r²SCAN+rVV10 predicts that the monoclinic polymorph of HfO2 (space group P21/c) (in-plane lattice fixed to the polar phase's (001) plane at -1% biaxial strain, most stable orientation of this phase) (remark: not checked against measurements) has a one third of the trace of the static dielectric tensor at fixed strain of 16.9, an out-of-plane static dielectric constant (constant strain, long axis parallel to the film normal, twofold axis perpendicular to it) of 14.4, a mean optical dielectric constant of 4.61, a minimum principal static dielectric constant (clamped, constant strain) of 14.0, an intermediate principal component of the static permittivity tensor (clamped) of 17.8 and a highest principal static k value at fixed strain of 18.8.
LDA predicts that F-doped rutile TiO2 with 4 F replacing O and 1 Ti vacancy per 8 formula units (lowest arrangement found, stress-free, space group C2/m, the ideal rutile cell's axes a ≤ b, single domain at 0 K and fixed strain) (remark: the same calculation in r2SCAN+rVV10 missed its lab check; undoped rutile TiO2 comes out much too soft) has an avg. static dielectric constant κ of 64.6, a static k-value in the a direction of 71.9, a b-axis static k value of 71.9 and a total (ionic + electronic) dielectric constant in the c direction of 49.9.